{"formula": "SiHI2 adsorbed on the Si-terminated (111) face of C54-type TiSi2 after preadsorption of 10.3 Cl atoms per nm²", "case": "A = 1.36 nm²", "xc": "rev-vdW-DF2", "remark": "the surface itself rearranges; the layer has a lower arrangement that the search missed; may include a further rebuilding of the surface", "q_ads (Bader) [e]": 0.06, "change in work function due to adsorption [eV]": -0.06, "highest harmonic vibrational frequency of the adsorbate [1/cm]": 2145}
{"formula": "baddeleyite (ZrO2)", "case": "gallium substituting for zirconium adjacent to gallium substituting for zirconium, charge -1, spin 1/2, about C1 symmetry, nucleus: Ga with 4 O at 1.91 to 1.94 Å, part of the defect, 2.61 Å from the atom with the most spin", "xc": "PBEsol on HSE06 geometries", "remark": "this charge is never the stable one; the isotropic part lacks core polarization", "⁶⁹Ga isotropic hyperfine coupling [MHz]": -37.6, "Ga-69 dipolar hyperfine constant A_dip (A∥ = A_iso + 2A_dip) [MHz]": -0.58}
{"formula": "a-InGaZnO (In:Ga:Zn = 5:1:6)", "case": "O atom (neighbours Ga at 1.85 Å (which has 4 O), Zn at 1.97 Å (4 O), Zn at 2.10 Å (4 O), In at 2.24 Å (6 O); 3.59 Å from the defect) at an O vacancy (charge 0; the missing O was bonded to 2 In and 2 Zn; nearest metals In at 1.8 Å, In at 1.9 Å, Zn at 2.0 Å, Zn at 2.6 Å and Ga at 3.7 Å)", "xc": "HSE06 on r²SCAN geometries", "remark": "such values missed their lab check; a learned potential made the glass", "C_Q (e²qQ/h) of ¹⁷O [MHz]": -2.55, "quadrupole asymmetry parameter η": 0.43}
{"formula": "gaseous TaCl4(Me-amd)", "case": "name: tetrachloro(N,N'-dimethylacetamidinato)tantalum", "xc": "B2GP-PLYP-D3(BJ)//ωB97X-D3(BJ)", "remark": "not checked against measurements", "IE_v [eV]": 8.86, "adiabatic ionization potential [eV]": 8.33, "vertical electron affinity (VEA) [eV]": 1.54, "electron affinity (adiabatic) [eV]": 1.78, "vertical detachment energy of the anion [eV]": 1.99}